DFT results

We ran WC on Pt5GaP (platinum gallium phosphide) (space group P4/mmm, #123) (remark: doubtful: it includes the strain energy of another functional's geometry) and found that its energy of formation is -0.48 eV per atom.
We ran SCAN0 on ordered In0.75Al0.25As (space group P3m1, #156) and found that its calculated smallest direct gap is 1.755 eV.
When Ni3InSn2 (space group P6/mmm) (+1.5% biaxial strain in the (0001) plane) is calculated with GGA-PBEsol (remark: without LO-TO splitting), the top optical phonon is 251 cm⁻¹.
We ran DFT-LDA on PtPdSi4 (platinum palladium silicide) (space group P4/mmm, #123) and found that its volume is 15.7 Å³ per atom.
When intermetallic Ti5Mo3 (space group Im-3m, #229) is calculated with MACE-MPA-0 (machine-learned potential) (remark: without LO-TO splitting), the top optical phonon is 218 cm⁻¹.
We ran HSE on intermetallic ZrRhPdCu (space group Pmmm, #47) and found that its bulk modulus is 181 GPa.
When PbSSeSn (space group R3m, #160) is calculated with HSE, the calculated band gap is 0.30 eV.
We ran MACE-MPA-0 (machine-learned potential) on AlAsPSb (space group Cc, #9) and found that its energy of formation is -0.10 eV per atom.
When intermetallic Sc4AgAl3 (space group I4/mmm, #139) is calculated with r²SCAN, the volume is 19.6 Å³ per atom.
When intermetallic Rh7Pt (space group Fm-3m, #225) is calculated with GFN1-xTB (tight binding), the bulk modulus is 182 GPa.
We ran r²SCAN on CaZnSi (space group C2/m) and found that its resistivity at 300 K is 52.9 μΩ cm.
We ran PET-MAD-S 1.6 (machine-learned potential) on Ga7P2As3Sb2 (space group R3m) and found that its shear modulus (Hill average) is 38.99 GPa, its Young's modulus (Hill average) is 96.73 GPa, its elastic constant C11 is 118.1 GPa, its elastic constant C12 is 35.70 GPa, its elastic constant C13 is 29.38 GPa and its elastic constant C33 is 134.0 GPa.